Computed values

- CaAu₄Sn₁₂ in Im3̄: DFT (r2SCAN) K0 68 GPa
- ZrHSeCl in R3m: r²SCAN+rVV10 energy above hull (E_hull) 0.0 meV atom⁻¹, atomisation energy per atom 4.59 eV/atom, ρ 4.76 g cm⁻³